free-standing (111) slab of polar orthorhombic (Pca21) HfO2 with 5 cation layers, P ∥ c, 3 NH3(ads) per face, 45 Å² cell
functional: r2SCAN+rVV10
remark: not checked against measurements
change from the bulk in the spacing between cation layers 1 and 2 (counted from the polarization's positive face): -2.2 %
change from the bulk in the spacing between cation layers 2 and 3 (counted from the polarization's positive face): 1.0 %
change from the bulk in the spacing between cation layers 3 and 4 (counted from the polarization's positive face): 0.7 %
change from the bulk in the spacing between cation layers 4 and 5 (counted from the polarization's positive face): -0.1 %

amorphous In-Ga-Zn oxide (In:Ga:Zn = 3:1:2), Ga atom (bonded to 4 O; 3.25 Å from the defect) at an O vacancy (charge 0; the missing O was bonded to 1 In, 1 Ga and 2 Zn; nearest metals Ga at 1.7 Å, Zn at 1.8 Å, Zn at 1.9 Å, In at 2.6 Å and Ga at 3.3 Å)
functional: DFT-r2SCAN
remark: not checked against measurements; a learned potential made the glass; with the core hole its sign may differ
initial-state Ga 1s binding-energy shift (relative to its element's mean in the defect-free film): 0.11 eV
initial-state Ga 1s binding-energy shift (relative to the same atom without the defect): 0.17 eV

BH3 adsorbed on the clean Ir(111) surface, 0.98 intact molecules per nm²
functional: RPBE
remark: at best metastable, as a reacted form is lower in r2SCAN+rVV10
shortest bond from adsorbate B to surface Ir: 2.15 Å

GaN with 8.33% cation-site Gd doping in the layered-hexagonal (h-BN-type) phase, layers held planar, film constrained in plane to the (0001) net of the wurtzite phase, equibiaxial strain -3%, alloy modeled by one Ga44Gd4N48 SQS
functional: DFT-PBEsol
remark: not checked against measurements
energy relative to the wurtzite film: 563.1 meV per formula unit

isolated Mo adatom on Ru(0001) under 1.5% biaxial tensile strain
functional: transition-state theory on r2SCAN+rVV10
remark: not checked against measurements
rate per path of hopping in the easiest direction (25 °C): 370 s⁻¹
rate per path of hopping in the easiest direction (100 °C): 36000 s⁻¹
rate per path of hopping in the easiest direction (250 °C): 6.7e+06 s⁻¹
rate per path of hopping in the easiest direction (400 °C): 1.2e+08 s⁻¹

CH3CHNCH3 on the mixed aluminum/scandium-terminated Al3Sc (111) surface
functional: rev-vdW-DF2
remark: this method missed its lab check on binding energies
harmonic free energy of adsorption at 10 Pa (200 °C): -0.39 eV
harmonic free energy of adsorption at 10 Pa (300 °C): -0.11 eV
harmonic free energy of adsorption at 10 Pa (400 °C): 0.17 eV

bare TiN(100), TiCl4 adsorbed on a full inhibitor layer of acetylacetone (enol) (bound by Hacac → C5H7O2* + ½ H2; 3.4 per nm²), 1.78 nm² cell
functional: optB88-vdW//r2SCAN+rVV10
remark: not checked against measurements; the adsorbed precursor is ionized, so this holds only at about one per cell
molecular adsorption energy (negative if bound): -0.98 eV

isolated system of one neutral germanium atom and one neutral hafnium atom, lowest-energy electronic solution found, vs. two non-interacting atoms
functional: scalar-relativistic ωB97M-V
remark: not checked against measurements
interaction energy (0.35 Å apart): 8033.2 eV
interaction energy (0.4 Å apart): 5421.4 eV
interaction energy (0.45 Å apart): 3795.6 eV
interaction energy (0.5 Å apart): 2728.3 eV
interaction energy (0.6 Å apart): 1457.0 eV
interaction energy (0.7 Å apart): 797.3 eV

α-Al2O3 (R-3c), point defect Zn_{Al}, charge +1, spin 1, about C3 symmetry, nucleus: Zn with 6 O at 1.93 to 2.08 Å, part of the defect, 2.08 Å from the atom with the most spin
functional: r2SCAN on HSE06 geometries
quadrupole coupling eQVzz/h of ⁶⁷Zn: 7.71 MHz
net spin on the atom (in its Voronoi cell): 0.204 electrons

gaseous SH(OiPr)⁺, doublet, cation of: hydrido(isopropoxo)sulfur
functional: ωB97X-D3(BJ)
remark: the ion is at best metastable
S-H distance (center to ligand): 1.357 Å
S-O distance: 1.551 Å
H-S-O angle: 96 degrees

gaseous AlMe2(NMe2)⁻, doublet, anion of: (dimethylamido)dimethylaluminium
functional: ωB97X-D3(BJ)
remark: the ion is at best metastable
Hirshfeld charge on the Al atom: 0.08 e
Hirshfeld charge on each methyl ligand: -0.34 e
Hirshfeld charge on the dimethylamido ligand: -0.40 e
Hirshfeld spin population on the Al atom: 0.72
Hirshfeld spin population on each methyl ligand: 0.09
Hirshfeld spin population on the dimethylamido ligand: 0.10

hydroxylated MgO(111) with 13.1 bridging OH per nm², reaction OH* + CF3COOH → O2CCF3* + H2O (surface group's replacement), 0.91 nm² supercell
functional: rev-vdW-DF2//r2SCAN+rVV10
remark: not checked against measurements
adsorption energy before reaction (negative if bound): -0.06 eV
reaction energy (from the separated reactants to the separated products): -0.75 eV
reaction energy (from the separated reactants to the adsorbed products, before desorption): -1.22 eV
desorption energy of the gaseous product: 0.47 eV

intermediate of the gas-phase silylation RhCp(CO)2 + SiH4 → Rh(SiH3)(CO)2 + CpH, singlet state, reacting bonds present: old Rh–C and new Rh–Si only
functional: ωB97M-V//ωB97X-D3(BJ)
remark: not checked against measurements
enthalpy at 298 K relative to the separated reactants: 69.6 kJ/mol

gaseous SCl, name: sulfur monochloride
functional: r2SCAN-D4//ωB97X-D3(BJ)
remark: not checked against measurements
vertical ionization energy: 9.54 eV
vertical electron affinity: 2.18 eV
anion vertical detachment energy: 2.45 eV

tetragonal Pt2Si (I4/mmm), 0.2 atomic percent excess silicon
functional: RPBE + dilute-defect thermodynamics
remark: the same calculation in r2SCAN missed its lab check on diffusion in compounds; a lower path may exist
effective activation energy at 300 °C of diffusion by the Si vacancy, formation plus migration (along c): 6.21 eV
effective activation energy at 300 °C of diffusion by the Pt antisite-vacancy pair, formation plus migration (along c): 10.26 eV
effective activation energy at 300 °C of diffusion by the Si antisite-vacancy pair, formation plus migration (along c): 0.96 eV
effective activation energy at 300 °C of diffusion by the divacancy, formation plus migration (along c): 4.17 eV
effective activation energy at 300 °C of diffusion by the Si interstitial, formation plus migration (along c): 2.45 eV

a free-standing (001) film of 6 cation layers cut from anatase (I41/amd) TiO2, 2×2 cell, with 1 × (3 O replaced by 2 N) on each face per 57 Å² cell
functional: r2SCAN+rVV10
remark: not checked against measurements; these methods wrongly put other TiO2 phases below rutile
energy relative to the bulk rutile (P42/mnm) phase and free NH3 and H2O at 0 K: 782.2 meV per cation
energy of the crystal that it was cut from relative to the bulk rutile (P42/mnm) phase: -4.3 meV per cation

hydroxylated m-ZrO2(-111), bridging OH coverage 4.5 nm⁻², inhibitor layer of trimethoxy(propyl)silane (bound by Si(nPr)(OMe)3 + H* → SiC5H13O2* + CH4O), surface cell area 1.33 nm²
functional: HSE06-D3(BJ)//r2SCAN+rVV10
remark: r2SCAN+rVV10 missed its lab check on layers' densities and losses; sensitive to the site
saturation coverage (until sites run out or further molecules gain over 1.0 eV less than the first): 2.3 molecules per nm²

4H polytype of SiC (P6₃mc) with nitrogen substituted for 6.25% of its carbon atoms (3.0×10²¹ dopants per cm³), periodic neutral impurity centers of 3m symmetry, pseudo-cubic site with a first shell of 4 Si, pristine r2SCAN lattice vectors, non-SOC calculation
functional: TASK on r2SCAN geometries
remark: not checked against measurements; another form is close in energy, and other methods may prefer it
Fermi level above the conduction band edge (undoped host with as many electrons in rigid bands): 0.608 eV
density of states at the Fermi level (undoped host with as many electrons in rigid bands): 1.1e+22 per eV per cm³

polar orthorhombic (Pca21) HfO2 with Ca on 6.25% of the cation sites and compensating vacancies on 3.12% of the O sites, (111) film, εxx = εyy = +2%, single SQS cell (Hf30Ca2O62)
functional: DFT-r2SCAN
remark: not checked against measurements
mean static permittivity (at fixed strain): 24.5
static permittivity normal to the film (at fixed strain): 23.6
mean optical permittivity: 4.57
static permittivity along the long axis a (at fixed strain): 20.8
static permittivity along b (at fixed strain): 25.4
static permittivity along the polar axis c (at fixed strain): 27.3

free-standing (001) slab of polar orthorhombic (Pca21) Hf0.5Zr0.5O2 with 6 cation layers, polar axis c, Hf and Zr in alternate planes, 1×2 cell, with 2 × (OH⁻ added on the positive face and H⁺ added on the negative face), doped with 1 Ti for Hf per 53 Å² cell, dopants in the middle layers
functional: r2SCAN on r2SCAN+rVV10 geometries
remark: not checked against measurements; sensitive to the arrangement of H; its sign can depend on which middle layer the dopants took
change on doping in the vacuum-level step (polarization's positive face minus polarization's negative face): 0.13 eV

product complex of the gas-phase protolysis Pt(MeCp)(CH3)3 + HCOOH → Pt(HCOO)(CH3)3 + MeCpH, singlet; MeCpH: 1-methylcyclopentadiene
functional: ωB97X-D3(BJ)
entropy at 298 K and 1 bar relative to the separated reactants: -186.1 J/(mol K)
total Hirshfeld charge on the first reactant's atoms: 0.33 e

gaseous IrH(PF3)2, name: hydridobis(trifluorophosphine)iridium
functional: ωB97M-V//ωB97X-D3(BJ)
remark: not checked against measurements
vertical ionization energy: 8.88 eV
adiabatic ionization energy: 7.85 eV
vertical electron affinity: 1.40 eV
adiabatic electron affinity: 2.10 eV
anion vertical detachment energy: 2.67 eV

an adlayer of CHC on Si-terminated hexagonal MoSi2(10-11), 1.07 nm² cell
functional: rev-vdW-DF2
remark: the surface itself rearranges
work function (8.4 per nm²): 3.77 eV
mean Bader charge per adsorbate (8.4 per nm²): -1.69 e
work function (9.4 per nm²): 3.41 eV
mean Bader charge per adsorbate (9.4 per nm²): -1.65 e
work function (12.2 per nm²): 3.45 eV
mean Bader charge per adsorbate (12.2 per nm²): -1.51 e

bare W(110), reaction Zr(NMe2)4 → C8H23N4Zr* + H* (by C-H scission; Zr(NMe2)4 = tetrakis(dimethylamido)zirconium) at a full inhibitor layer of butanethiol (bound by BuSH → C4H9* + S* + ½ H2; 2.7 per nm²), 1.48 nm² cell, gas at 10 Pa
functional: transition-state theory on rev-vdW-DF2//r2SCAN+rVV10
remark: not checked against measurements; with estimated vibrations
Arrhenius activation energy of the reaction from the adsorbed state (250 °C): 0.34 eV
log10 of the rate constant of the reaction from the adsorbed state in s⁻¹ (250 °C): 4.7
log10 of the reverse rate constant in s⁻¹ (250 °C): 9.1
log10 of the reaction probability per collision (250 °C): -10.4